- monoclinic ordered Ge1.5Si1.5N4 (Pm): PW91 (remark: doubtful: it includes the strain energy of another functional's geometry) formation energy per atom -0.60 eV per atom
- tetragonal Hf2 O8 Si1 Sn1 (I-4m2), (100) plane strained biaxially by +1.5%: PBEsol strain energy E_s 5.967 meV per atom, avg. in-plane stress (+ = tension) 5.083 GPa
- tetragonal ordered AlP0.25As0.75 (I-42m): PBE+D3(BJ) lowest zone-center optical phonon frequency (negative if imaginary) 101.5 cm^-1
- hexagonal Ca1 Cu1 Mg1 S3 (P-6): MACE-MPA-0 (machine-learned potential) atomic volume 21.1 Å^3/atom
- BiSb3Te6, sheet, +2% biaxial strain in its plane: RPBE+D3 electron affinity χ 4.31 eV
- HfZrS4, sheet, +1.5% biaxial strain in its plane: PBEsol average nearest-neighbor distance 2.548 angstrom, vertical distance between the top and bottom atoms 2.841 angstrom, minimum first-shell distance around Zr 2.559 angstrom, longest Zr–X distance (X = first-shell neighbor) 2.563 angstrom
- monoclinic Cu5 In3 O4 (C2), (100) plane strained biaxially by +0.75%: PBE (remark: doubtful: the gap is so narrow that the bands may be crossed or inverted) calculated VBM–CBM gap 0.06 eV
- rhombohedral Li1 Na1 Nb1 O6 Ta1 (R3): MACE-MPA-0 (machine-learned potential) atomic volume 11.8 Å^3/atom
- Mn3IrN (Pm-3m), +0.5% biaxial strain in the (001) plane: PBEsol (remark: doubtful) near-Fermi-level density of states (DOS, window half-width ≈ 0.2 eV) 1.275 states/eV per atom, strain energy E_s 1.041 meV per atom, avg. in-plane stress (+ = tension) 3.502 GPa
- monoclinic As2 Mg1 O7 Zn1 (C2), ordered C2 structure with 33% unlike-atom pairs: PBEsol cell length a 10.39 angstrom, b lattice parameter 8.625 angstrom, c-axis lattice parameter 6.389 angstrom, angle between the a and c axes of the conventional cell 115.0 °
- trigonal ordered CdS0.375Te0.625 (P3m1), +2% strain applied along the [0001] axis: PBEsol cell length a 4.387 angstrom, c-axis lattice parameter 29.50 angstrom, calculated density 5.516 g/cm³, average nearest-neighbor distance 2.658 angstrom, minimum first-shell distance around Te 2.774 angstrom, longest Te–X distance (X = first-shell neighbor) 2.845 angstrom
- rhombohedral Al1 Ga1 Ge2 Li2 (R3m): PBE cell length a 4.273 angstrom, c-axis lattice parameter 20.91 angstrom, calculated density 3.856 g/cm³, average nearest-neighbor distance 2.608 angstrom
- monoclinic Cu3 Li4 Nb1 O8 (C2/m): revPBE (remark: doubtful) atomic volume 10.3 Å^3/atom
- orthorhombic Al1 Ga1 N1 P1 (Pmc21): PBE calculated VBM–CBM gap 0.71 eV
- monoclinic ordered NiSi0.25Ge0.75 (Pm), -1% strain applied along the [001] axis: AM05 near-Fermi-level density of states (DOS, window half-width ≈ 0.2 eV) 0.279 states/eV per atom
- Ti2ReMoS8 (P3m1): PBEsol (remark: doubtful) near-Fermi-level density of states (DOS, window half-width ≈ 0.4 eV) 0.350 states/eV per atom
- rhombohedral ordered Mg0.25Cd0.75S (R3m), +1.6% strain applied along the [0001] axis: MACE-MPA-0 (machine-learned potential) strain energy E_s 1.313 meV per atom, applied uniaxial stress (σ > 0 for tension) 1.049 GPa
- orthorhombic Ge1 O6 Si2 (C222): MACE-MPA-0 (machine-learned potential) atomic volume 14.8 Å^3/atom
- NiPd (R-3m): r2SCAN (remark: doubtful: it includes the strain energy of another functional's geometry) formation energy per atom 0.06 eV per atom
- tetragonal Cl1 O2 Ta1 (P4/mmm): PW91 calculated VBM–CBM gap 1.24 eV
- tetragonal Bi1 N2 Th2 (I4/mmm): PET-OMat-S (machine-learned potential) formation energy per atom -1.54 eV per atom
- NaTl-type LiIn: RPBE calculated VBM–CBM gap 0.00 eV
- Mg (Im-3m): PET-OMAD-S (machine-learned potential) elastic modulus C11 33.19 GPa, elastic modulus C12 34.88 GPa, elastic modulus C44 31.58 GPa
- hexagonal Al1 Cu1 (P-6m2), -1.5% strain applied along the [0001] axis: PET-OMAD-S (machine-learned potential) lowest zone-center optical phonon frequency (negative if imaginary) 173.2 cm^-1
- hexagonal Al1 B1 N2 (P-6m2): PBE+D3 calculated VBM–CBM gap 2.31 eV
- LiAg3Cl4 (C2/m), +3% biaxial strain in the (001) plane: PBE+D3(BJ) (remark: doubtful: the differences between the cells may be largely numerical noise or rounding) conduction-band effective mass 0.31 m0
- spinel CdIn2Se4: WC (remark: doubtful: it includes the strain energy of another functional's geometry) formation energy per atom -0.54 eV per atom
- trigonal ordered InSe0.75S0.25 (P3m1): LDA formation energy per atom -0.52 eV per atom
- rhombohedral Al2 Ga1 In2 P5 (R3m): HSE06+D3(BJ) calculated VBM–CBM gap 1.94 eV
- Nb1 Pt2 S3 Se3, 2D form: LDA (VWN) electronic DOS g(E_F) 0.351 states/eV per atom
- rhombohedral K1 S3 Ta1 (R3c): PBEsol (remark: doubtful) orientationally averaged effective hole mass (harmonic average) 0.905 m0
- B2 CoAl (Pm-3m), on the lattice of CoFe: r2SCAN near-Fermi-level density of states (DOS, window half-width ≈ 0.2 eV) 0.389 states/eV per atom, average band velocity magnitude at E_F 3.410 10⁵ m/s, spin polarization ratio near the Fermi energy 59.69 %, largest on-site spin moment 0.170 Bohr magnetons